Simulation summary

With rev-vdW-DF2//r²SCAN+rVV10, we obtain for the reaction LaCp3 → C15H14La* + H* (by C-H scission, on the surface's metal atoms; LaCp3 = tris(cyclopentadienyl)lanthanum) at a full inhibitor layer of aniline (bound by aniline → C6H6N* + ½ H2; 4.5 per nm²) on bare TiN(100) (1.78 nm² cell) (remark: not checked against measurements; its electronic state is in doubt; other bonds change too) an activation barrier (from the adsorbed state) of 3.12 eV.